Calculated properties

SmZn5 [F-43m]
functional: r2SCAN+rVV10
enthalpy of formation: -0.14 eV per atom

PdO2 [Pbcn]
functional: PBE
enthalpy of formation: -0.31 eV per atom

As₂OS₂ [Cm, No. 8]
functional: r2SCAN+rVV10
enthalpy of formation: -0.42 eV per atom

InNbO₃ [R3m, No. 160]
functional: r²SCAN
enthalpy of formation: -2.17 eV per atom

Sb(NH3)Cl7 [P1]
functional: r2SCAN+D4
enthalpy of formation: -0.68 eV per atom

MgMn6Ge6 [P6/mmm]
functional: r²SCAN
enthalpy of formation: -0.13 eV per atom

Ni₅SnSiP₃ [Cmc2₁, No. 36]
functional: r²SCAN
enthalpy of formation: -0.41 eV per atom

Na₃AsF₆ [Aem2, No. 39]
functional: r²SCAN
enthalpy of formation: -2.66 eV per atom

Y(OH)2F [Pmmn]
functional: r2SCAN+rVV10
enthalpy of formation: -2.67 eV per atom

SrMgTiO4 [Pnma]
functional: r²SCAN
enthalpy of formation: -3.12 eV per atom

Rb2NaGaBi2 [Ibam]
functional: PBE
enthalpy of formation: -0.36 eV per atom

TlBa₂BiO₆ [R3̄, No. 148]
functional: r²SCAN
enthalpy of formation: -1.86 eV per atom

RbTlBi₂S₄ [R3̄m, No. 166]
functional: r2SCAN+rVV10
enthalpy of formation: -0.72 eV per atom

Ac₂S₃ [Ia3̄, No. 206], spin polarization neglected
functional: HSE06
enthalpy of formation: -2.42 eV per atom

Cm₃Pd₂Ga₅Al₄ [Immm, No. 71]
functional: r²SCAN
enthalpy of formation: -0.66 eV per atom

AlHAsO₄(OH) [Cm, No. 8]
functional: r2SCAN+rVV10
enthalpy of formation: -1.75 eV per atom